First-principles data

Within HSE06 hybrid DFT, a La–W defect pair (La_Hf–W_Hf) in monoclinic hafnia (space group #14) (remark: some electrons of La_Hf–W_Hf(-4) may be the host's own; some electrons of W_Hf(-3) may be the host's own) is found to have a binding energy Eb for n-type limit, EF = Ec (energy cost of separating the pair) of 0.02 eV.